Computed values

Within PBEsol, ordered Hf0.5Ti0.5ZrCoSi2 [C222] (remark: doubtful: it relaxed to a cell whose proportions differ from the given one's by over 8%) is found to have a net magnetic moment of 0.19 μB/atom.
Within PBEsol, TiPt2Ga [Pmmn] is found to have a density of states within about 0.4 eV of the Fermi level of 0.569 states/eV per atom.
Within BEEF-vdW, a Co4PdNi(11-20) slab [P-6m2] (7.6 Å film) is found to have a density of states within about 0.2 eV of the Fermi level of 1.036 states/eV per atom, a spin polarisation near the Fermi level of -76.53 % and a largest spin moment on one atom of 1.924 μB.
A 2D sheet of ordered InTe0.625Se0.125S0.25 was studied in HSE06 (remark: doubtful), where its electron affinity equals 4.12 eV.